Q: What does r²SCAN+rVV10 give for Sc2NBr2 (P-3m1)?
A: The ΔEf is -1.97 eV/atom.

Q: What does r2SCAN meta-GGA give for TiNb₄C₄ (I4/m)?
A: The ΔEf is -0.73 eV/atom.

Q: What does r2SCAN meta-GGA give for TlNiNpS₃ (P2₁/m)?
A: The ΔEf is -1.17 eV/atom.

Task: estimate the r2SCAN meta-GGA result for CaIr₅P₂ (Immm).
Answer: ΔEf -0.59 eV/atom